At the r2SCAN+rVV10 level, the neutral Fe vacancy (V_Fe) in ferropseudobrookite (FeTi2O5) (48-atom cell, from the pure elements) shows a ΔE_f of 0.70 eV.